DFT results

r2SCAN+rVV10 gives Ba₃Ge₂Bi₃ (C2/m) a volume of 35.1 Å³/atom.

DFT-r2SCAN gives ReTm₂B₆ (Pbam) a volume of 10.5 Å³/atom.

DFT-r2SCAN predicts that Sn₄Cu₃IrSr₂ (P4̄m2) has a volume of 22.2 Å³/atom.

r2SCAN+rVV10 predicts that PaNd₂Cs₂Se₆ (C2/m) has a volume of 36.5 Å³/atom.